Within DFT-r2SCAN, a neutral selenium vacancy defect (site 3 of 6) in Mo2TiSe6 (P3m1) (36-atom cell) is found to have a DOS within ~0.4 eV of EF of 0.243 states/eV per atom.
PdNiBaP4 (I-4m2) was studied in DFT-PBEsol (remark: doubtful), where its DOS within ~0.4 eV of EF equals 0.342 states/eV per atom.
Within mTASK, ScFe4Si2 (P42/mnm) is found to have a DOS within ~0.4 eV of EF of 0.586 states/eV per atom, a spin polarization P close to the Fermi level of -22.86 % and a largest on-site spin moment of 2.450 μ_B.
Within DFT-r2SCAN, tungsten incorporated on the tantalum sublattice in Ta2ZrHfGe2 (I4mm) (1 in 10) is found to have a DOS within ~0.4 eV of EF of 0.374 states/eV per atom.